layered hexagonal AlN alloyed with Ca and Hf (16.7% and 16.7% of the cation sublattice, respectively), flat layers imposed, wz (0001) in-plane lattice, ε_∥ = +3%, 1 SQS, Al32Ca8Hf8N48
functional: r²SCAN+rVV10
ECN(Al): 3.9
mean interatomic distance from Al to its bonded neighbors: 1.926 angstrom
ECN(Ca): 4.7
mean interatomic distance from Ca to its bonded neighbors: 2.240 angstrom
ECN(Hf): 4.5
mean interatomic distance from Hf to its bonded neighbors: 2.077 angstrom

Al-doped Pbcn HfO2 (12.5 cat.% Al) with compensating O vacancies on 3.12% of O sites, epitaxial constraint: polar phase (001), biaxial strain -2%, orientation of lowest energy for this phase, 1 SQS, Hf28Al4O62
functional: r²SCAN+rVV10
ECN(Al): 4.9
mean interatomic distance from Al to its bonded neighbors: 1.862 angstrom
ECN(Hf): 5.7
mean interatomic distance from Hf to its bonded neighbors: 2.073 angstrom
ECN(O): 2.8
mean interatomic distance from O to its bonded neighbors: 2.041 angstrom

tetragonal (P42/nmc) Hf0.5Zr0.5O2 co-doped with Al on 6.25% and Ti on 3.12% of the cation sites, with compensating vacancies on 1.56% of the O sites, zero stress, one Zr15Hf14Al2TiO63 special quasirandom structure (SQS)
functional: r²SCAN+rVV10
remark: the tetragonal cell is distorted, and is tetragonal only on average
ECN(Al): 4.0
mean interatomic distance from Al to its bonded neighbors: 1.791 angstrom
ECN(Hf): 6.5
mean interatomic distance from Hf to its bonded neighbors: 2.129 angstrom
ECN(Zr): 6.6
mean interatomic distance from Zr to its bonded neighbors: 2.143 angstrom

Li/Hf co-doped rocksalt AlN with 12.5% Li and 25% Hf on the cation sites, zero stress, one Al30Hf12Li6N48 special quasirandom structure (SQS)
functional: r²SCAN+rVV10
ECN(Al): 5.4
mean interatomic distance from Al to its bonded neighbors: 2.045 angstrom
ECN(Li): 5.5
mean interatomic distance from Li to its bonded neighbors: 2.179 angstrom
ECN(Hf): 5.7
mean interatomic distance from Hf to its bonded neighbors: 2.141 angstrom

tetragonal (P42/nmc) HfO2 with Al on 6.25% of the cation sites and W on 3.12% of the cation sites, stress-free, one quasi-random Hf29Al2WO64 cell
functional: r²SCAN+rVV10
remark: the tetragonal cell is distorted, and is tetragonal only on average
ECN(Al): 4.0
mean interatomic distance from Al to its bonded neighbors: 1.796 angstrom
ECN(Hf): 6.4
mean interatomic distance from Hf to its bonded neighbors: 2.121 angstrom
ECN(W): 5.5
mean interatomic distance from W to its bonded neighbors: 1.926 angstrom

Al-doped antipolar orthorhombic Pbca Hf0.5Zr0.5O2 with 12.5% Al on the cation sites and 3.12% charge-compensating O vacancies on the O sites, epitaxial constraint: polar phase (001), biaxial strain +2%, orientation of lowest energy for this phase, 1 SQS, Hf14Zr14Al4O62
functional: r²SCAN+rVV10
ECN(Al): 5.1
mean interatomic distance from Al to its bonded neighbors: 1.936 angstrom
ECN(Hf): 6.4
mean interatomic distance from Hf to its bonded neighbors: 2.127 angstrom
ECN(Zr): 6.6
mean interatomic distance from Zr to its bonded neighbors: 2.152 angstrom

layered hexagonal AlN alloyed with Zn and Ti (16.7% and 16.7% of the cation sublattice, respectively), flat layers imposed, wz (0001) in-plane lattice, ε_∥ = -3%, 1 SQS, Al32Zn8Ti8N48
functional: r²SCAN+rVV10
ECN(Al): 3.2
mean interatomic distance from Al to its bonded neighbors: 1.772 angstrom
ECN(Zn): 3.1
mean interatomic distance from Zn to its bonded neighbors: 1.856 angstrom
ECN(Ti): 3.4
mean interatomic distance from Ti to its bonded neighbors: 1.839 angstrom